Compound & System & Theory & Remark & Result \\
\hline
dissociation of adsorbed Ta(NH2)I to adsorbed TaI and NH2 on N-terminated ε-TaN(10-11) & - & RPBE//rev-vdW-DF2 & this method puts whole depositions too far uphill & ΔEr (each adsorbed species calculated separately) -0.05 eV \\
otherwise clean Si(001)-2x1 strained in plane by +1.5% & reaction SiH2* → SiH* + H* (decomposition of an adsorbed fragment; the group's H moves to a surface Si atom that is two bonds from its site) bridging the two atoms of one dimer (Si and Si), 2.44 nm² surface cell & r2SCAN+rVV10 & not checked against measurements; the path was followed in a higher electronic state & ΔrE 0.05 eV \\
clean TiN(100) & reaction RuO4 → RuO3* + O* at a full inhibitor layer of HCOOH (bound by HCOOH → CHO2* + ½ H2; 5.6 per nm²), 1.78 nm² supercell & optB88-vdW//r2SCAN+rVV10 & not checked against measurements; a product has no bond to the surface, and might desorb & reaction energy with the products still adsorbed, referenced to the separated reactants -0.17 eV \\
clean W(110) & reaction [S]* + Hf(OiPr)4 → OiPr* + [S]Hf(OiPr)3* (Hf(OiPr)4 = tetraisopropoxohafnium) at a full inhibitor layer of butanethiol (bound by BuSH → C4H9* + S* + ½ H2; 2.7 per nm²), 1.48 nm² supercell & r2SCAN+rVV10 & not checked against measurements & reaction energy with the products still adsorbed, referenced to the separated reactants 0.03 eV; reaction energy to the fully separated products, referenced to the separated reactants 4.67 eV \\
SiO2 (amorphous, dried, strained exposed Si, 1.4 free OH/nm²) & reaction BCl3 → BCl2* + Cl* (opening one of the surface's Si-O bonds), 1.45 nm² supercell & r2SCAN+rVV10 & not checked against measurements; one patch of a glass that a learned potential made; the slab has a lower form & reaction energy with the products still adsorbed, referenced to the separated reactants -1.82 eV \\
bare TiSi2 (C54) (001) & reaction RuCp2 → C10H9Ru* + H* (by C-H scission, with further changes of bonds; RuCp2 = bis(cyclopentadienyl)ruthenium), 1.57 nm² supercell & rev-vdW-DF2//r2SCAN+rVV10 & not checked against measurements; other bonds change too; the slab has a lower form & annealed-surface reaction energy, separated reactants to adsorbed products -2.94 eV \\
otherwise clean InN(10-10) surface & reaction Mg(C5H5)2(g) + NH2* → NH(MgC5H5)* + C5H6(g) (exchange with a surface group; the two bonds swap partners) at a surface In atom, H bonded to a neighbouring N, A = 1.61 nm² per cell & HSE06-D3(BJ)//r2SCAN+rVV10 & not checked against measurements; the surface rearranged as it relaxed & reaction energy with both reactants and products at infinite separation -0.58 eV; reaction energy from separated reactants to adsorbed products, before desorption -1.73 eV; E_des of the gaseous product 1.15 eV \\
reaction Ni(iPr-dad)2* → Ni(CH3CH(CH2)NCHCHNCH(CH3)CH3)(iPr-dad)* + H* on Ni-terminated δ-Ni2Si(100) (axes b < a < c) & iPr-dad: 1,4-diisopropyl-1,4-diazabutadiene & r2SCAN+rVV10//rev-vdW-DF2 & this method puts whole depositions too far uphill; may include the slab's own magnetism & ΔEr (each adsorbed species calculated separately) -0.75 eV \\
reaction CpH* → (Cp)* + H* on Ni/Si-terminated NiSi(010) (axes b < a < c) & - & r2SCAN+rVV10//rev-vdW-DF2 & not checked against measurements & ΔEr (each adsorbed species calculated separately) -0.06 eV \\
reaction Mo((CH3)3CN)2(N(CH3)2)* → Mo((CH3)3CN)2* + N(CH3)2* on Mo(321) & - & RPBE//rev-vdW-DF2 & this method puts whole depositions too far uphill & ΔEr (each adsorbed species calculated separately) -1.52 eV \\
MoO2Cl2* dissociation into MoO2Cl* and Cl* on the Si-terminated (112) surface of tetragonal MoSi2 with 12.1 preadsorbed O atoms per nm² & surface cell area 1.24 nm² & RPBE//rev-vdW-DF2 & this method puts whole depositions too far uphill; the surface itself rearranges; an adsorbed state may be short-lived; it may split as it lands; the layer rearranges into a higher form than its reference, and a lower one may exist; the layer has a lower arrangement that the search missed; may include a further rebuilding of the surface & ΔEr (each adsorbed species calculated separately) 1.36 eV \\
clean Ru(0001) & reaction [C4H9S]* + Ru(tmm)(CO)3 → [C4H9S]Ru(tmm)(CO)2* + CO (Ru(tmm)(CO)3 = tricarbonyl(trimethylenemethane)ruthenium) at a full inhibitor layer of butanethiol (bound by BuSH → C4H9S* + ½ H2; 5.7 per nm²), less one molecule per cell,, 1.57 nm² supercell & optB88-vdW//r2SCAN+rVV10 & not checked against measurements; other bonds change too & reaction energy to the fully separated products, referenced to the separated reactants 0.38 eV \\